DFT results

clean Mo(110), reaction MoCp2H2 → C10H11Mo* + H* (by C-H scission; MoCp2H2 = bis(cyclopentadienyl)dihydridomolybdenum) at a full inhibitor layer of butanethiol (bound by BuSH → C4H9S* + ½ H2; 5.9 per nm²), 1.54 nm² of surface per supercell; optB88-vdW//r2SCAN+rVV10 (remark: not checked against measurements; a structure isn't fully relaxed; from a constrained structure, not a true saddle; the inhibitors move aside, over an unknown barrier); saddle-point energy relative to the isolated reactants 5.00 eV; activation barrier relative to the adsorbed state 5.53 eV; ΔETS, inhibited minus uninhibited surface, each at its best site 7.55 eV
single tungsten adatom on tungsten (110) with aluminum on a quarter of the top-layer lattice sites; r2SCAN+rVV10 (remark: not checked against measurements; the added element's arrangement is assumed); hopping diffusion barrier E_hop along the lowest-barrier direction 1.799 eV
gaseous W(CO)3(PH3), name: tricarbonyl(phosphine)tungsten; r2SCAN-D4//ωB97X-D3(BJ) (remark: not checked against measurements); ionization energy without geometry relaxation 7.74 eV; adiabatic ionization energy 7.67 eV; vertical electron affinity 1.48 eV; EA_adiab 1.66 eV; vertical electron detachment energy of the anion 1.67 eV
orthorhombic TiCaO3 in No. 62; r2SCAN+rVV10 with PBEsol's Born charges and ε∞ (remark: this method missed its lab check; a very soft mode makes the permittivity uncertain along one axis; functionals disagree over twofold along one direction; the soft mode is very sensitive to the pseudopotentials; r2SCAN+rVV10 overestimates undoped CaTiO3's permittivity); ε(0) (at 0 K) 491.0
ThSi2-type BaGe2 in I41/amd, r2SCAN structure; HSE06 + Boltzmann transport with a constant mean free path (remark: the same calculation in r2SCAN missed its lab check); initial slope dρ_H/dB of the ordinary Hall resistivity for B ∥ a at 295 K (negative if electron-like) 2.50 ×10⁻¹⁰ m³/C; ordinary weak-field Hall coefficient at 295 K with the field along the c axis (negative for electron-like carriers) 7.67 ×10⁻¹⁰ m³/C; directional mean of the ordinary Hall coefficient for ωcτ ≪ 1 at 295 K (RH < 0 for electrons) 4.22 ×10⁻¹⁰ m³/C
β-Si3N4(0001) with 6.0 NH2 and 6.0 NH per nm², after adsorbing 2.7 HF per nm², 1.50 nm² cell; RPBE//r2SCAN+rVV10; ΔE_vac vs. the unmodified surface (referenced to the potential deep in the slab) 0.50 eV
adsorbed CO2 on the Ni-terminated (100) surface of δ-Ni2Si (axis convention b < a < c); optB88-vdW//rev-vdW-DF2 (remark: the same calculation in rev-vdW-DF2 missed its lab check); Ead (negative = bound) -0.38 eV; formation energy relative to H2O(g), CH4(g) and H2(g) 1.49 eV
gas-phase reaction SiH2 → SiH + H; ωB97M(2)//PBE0-D3(BJ); BDE at 298 K 321.6 kJ mol⁻¹
NH2NH adsorbate on Rh(111) precovered with acetylacetonate (acac) at an areal density of 1.9 nm⁻², 1.57 nm² cell, acac: acetylacetonate; rev-vdW-DF2 (remark: this method missed its lab check on clean surfaces); reaction energy of formation from gaseous NH3 and gaseous H2 0.39 eV
low-density a-InGaZnO4 (ρ = 4.75 g/cm³), O vacancy holding one H (charge 0; as H on metal; the missing O was bonded to 2 In and 1 Ga; nearest metals Ga at 1.7 Å, In at 1.9 Å, Ga at 3.3 Å, In at 3.4 Å and Zn at 3.7 Å); LAK on r2SCAN geometries (remark: not checked against measurements; a learned potential made the glass; this form is never the stable one in HSE06); square root of the second central moment of the full EPR spectrum due to In, Ga and H hyperfine interactions 676.0 mT; rms EPR linewidth ΔB_rms (whole pattern, In, Ga and H hyperfine structure, top-contributing nucleus left out) 24.3 mT; spin participation ratio (as a fraction of a cell of about 170 atoms) 0.022
an adatom of Se on free-standing monolayer WSe2 (2H) under 4% biaxial tension; rev-vdW-DF2 (remark: not checked against measurements); binding energy of the free neutral atom to the sheet (positive if bound) 1.44 eV
TiN(111) + 1 ML O (next-layer N sites) + 1/3 ML H (on O), MoOF4 adsorbed, 0.93 nm² of surface per supercell; transition-state theory on optB88-vdW//r2SCAN+rVV10 (remark: not checked against measurements; crowded by its periodic images; the adsorbed molecule is an ion); Arrhenius activation energy for molecular desorption (250 °C) 1.52 eV; common logarithm of k_des in s⁻¹ for the molecularly adsorbed species leaving intact at 150 °C -1.0; common logarithm of k_des in s⁻¹ for the molecularly adsorbed species leaving intact at 250 °C 2.5; common logarithm of k_des in s⁻¹ for the molecularly adsorbed species leaving intact at 350 °C 4.8; common logarithm of k_des in s⁻¹ for the molecularly adsorbed species leaving intact at 450 °C 6.5
P–Zn pair (neutral atoms, isolated), Φ = V/VC, with VC the bare-nucleus Coulomb repulsion, lowest electronic state found; scalar-relativistic r2SCAN (remark: not checked against measurements); screening function Φ(R = 0.5 Å) 0.0676; screening function Φ(R = 0.6 Å) 0.0467; screening function Φ(R = 0.7 Å) 0.0306; screening function Φ(R = 0.8 Å) 0.0202; screening function Φ(R = 0.9 Å) 0.0138; screening function Φ(R = 1 Å) 0.00970
Co-doped polar orthorhombic HfO2 (Pca2₁) with Co on 3.12% of cation sites and charge-compensating vacancies on 1.56% of O sites, 0 GPa, Hf31CoO63 quasirandom supercell, single configuration; LDA (remark: not checked against measurements; the gap is narrow, which makes responses unsure); polycrystalline bulk modulus in the Hill approximation 227 GPa; isotropic aggregate shear modulus, (GV + GR)/2 111 GPa
methylated amorphous SiO2 (a model of SiOCH), with 2.8 Si-CH3 and 1.4 OH per nm², butylamine adsorbed, 1.45 nm² cell; ωB97M-V//r2SCAN+rVV10 (remark: not checked against measurements; one patch of a glass that a learned potential made; the slab may have a lower form); molecular ΔE_ads (negative for binding) -1.04 eV
a-SiO2 with OH:Si = 1:6 (Si36O75H6 cell), reaction Si-O + HF → Si-F + H-O of one molecule with one Si-O bond, post-reaction structure for one scissile bond (1.64 Å, chosen for a low TS), attacked Si center bound to 4 O, leaving-group O to 2 Si at 120° to the scissile bond; r2SCAN+rVV10 (remark: the glass is a bond-switching model); d(Si–O) between the attacked and leaving atoms 2.90 Å; interatomic distance from the attacked Si center to the F of the reacting molecule 1.59 Å; r(F_mol···H_transferred) 2.01 Å; interatomic distance between the departing O and the migrating H 0.96 Å
amorphous oxide with a metal composition of In:Ga:Zn = 5:1:3, In atom (neighbours O at 2.05, 2.13, 2.13, 2.14 and 2.33 Å; nearest metal Zn at 2.89 Å; 2.25 Å from the defect) at an O vacancy (charge +1; the missing O was bonded to 3 In and 1 Zn; nearest metals Zn at 1.9 Å, In at 2.1 Å, In at 2.2 Å, In at 2.8 Å and Zn at 3.0 Å); HSE06 on r2SCAN geometries (remark: not checked against measurements; a learned potential made the glass; it may ionize in a larger cell; this method's Ga and In couplings were 30 to 70% too small in two measured radicals; the isotropic part lacks core polarization; this form is never the stable one in HSE06); A_iso(¹¹⁵In) 169 MHz; ¹¹⁵In A-tensor principal value (smallest by absolute value) 163 MHz; principal value of A(¹¹⁵In) with the second-largest magnitude 164 MHz; ¹¹⁵In A-tensor principal value (largest by absolute value) 181 MHz
otherwise H-terminated Si(001)-2×1, band of the symmetric Si-H stretch of SiH3 bonded to Si (one mode per cell) at the reacting site after the step Si2H6(g) → SiH3* + SiH3* (at the two atoms of one dimer (bare Si and bare Ge)), computational cell 2.4 nm² in area; PBEsol (remark: the product may have lower forms); average length of the bonds undergoing the stretching vibration 1.500 Å
gas-phase electron-impact dissociative ionization e + RhOBr2 → RhOBr⁺ + Br + 2e; r2SCAN-D4//ωB97X-D3(BJ) (remark: not checked against measurements; a ground state's spin is unsure); thermochemical threshold Eth(0 K) 12.23 eV
rutile TiO2 in No. 136, Cu-for-Ti substitution, charge -2, spin 1/2, about C2h symmetry, nucleus: Ti with 6 O at 1.85 to 2.12 Å, 3.44 Å from the atom with the most spin, mean of 2 alike; DD-PBE0 on HSE06 geometries (remark: not checked against measurements); ⁴⁷Ti quadrupolar coupling constant -12.6 MHz
SiCl2N(CH3)2(ads) → N(CH3)2(ads) + SiCl2(ads) on ZrSi2(021) (Si termination, axis order c < a < b); rev-vdW-DF2 (remark: not checked against measurements); reaction energy with each species adsorbed separately -0.55 eV
Y3Pd2 in R-3, r2SCAN structure; r2SCAN + Boltzmann transport with a constant mean free path (remark: not checked against measurements; a lower, magnetic state may exist); orbital contribution to the transverse MR ratio (3-axis avg., B·λ = 100 T·nm) 5.1 %; orbital contribution to the transverse MR ratio (3-axis avg., B·λ = 1000 T·nm) 110 %; longitudinal Lorentz-force magnetoresistance Δρ/ρ0 (three-axis mean, B × mean free path = 100 T nm) 3.1 %; longitudinal Lorentz-force magnetoresistance Δρ/ρ0 (three-axis mean, B × mean free path = 1000 T nm) 49 %
O vacancy near the interface of SiO2 on Si0.75Ge0.25(001) at the in-plane lattice constant of Si, 3.0 Å from interface 2 in a-SiO2, coordinated by 2 Si; HSE06 (remark: one site in one model); net magnetic moment (spin only) in charge state 0 0.00 Bohr magnetons; minimum Si–Si distance across the vacancy (q = 0) 2.62 Å
an isolated pair of neutral O and Mg atoms, lowest electronic state found, spin-unrestricted; scalar-relativistic r2SCAN; twice the total spin projection (2S_z) at 0.07 Å 2; twice the total spin projection (2S_z) at 0.1 Å 2; twice the total spin projection (2S_z) at 0.15 Å 0.00; twice the total spin projection (2S_z) at 0.2 Å 0.00; twice the total spin projection (2S_z) at 0.25 Å 0.00; twice the total spin projection (2S_z) at 0.3 Å 0.00